Calculated properties

Crystal	System	Method	Remark	Quadrupole coupling eQVzz/h of ¹²¹Sb [MHz]	Net spin on the atom (in its Voronoi cell) [electrons]
aluminum nitride (AlN)	substitutional antimony impurity at the nitrogen site (Sb_N), charge +3, spin 3/2, about C3v symmetry, nucleus: Sb with 4 Al at 2.54 to 2.55 Å, part of the defect and with the most spin	PBEsol on HSE06 geometries	the ground state is unsure	60.5	1.191